a (11-20)-oriented hexagonal Mo-Ru-Co compound MoRu2Co surface in No. 187 (6.7 Å film) was studied in r²SCAN, where its total magnetic moment per atom equals 0.61 Bohr magnetons per atom.

a (10-10)-oriented rhombohedral Pd-Ni compound Pd5Ni surface in No. 155 (5.4 Å film) was studied in vdW-DF2, where its total magnetic moment per atom equals 0.47 Bohr magnetons per atom.

Within r²SCAN, a (11-20)-oriented hexagonal Gd-Cd compound GdCd2 surface in No. 191 (4.9 Å film) is found to have a total magnetic moment per atom of 2.94 Bohr magnetons per atom.

a (100)-oriented monoclinic Pt-Ni-Zn compound PtNi6Zn2 surface in No. 12 (15.1 Å film) was studied in BEEF-vdW, where its total magnetic moment per atom equals 0.27 Bohr magnetons per atom.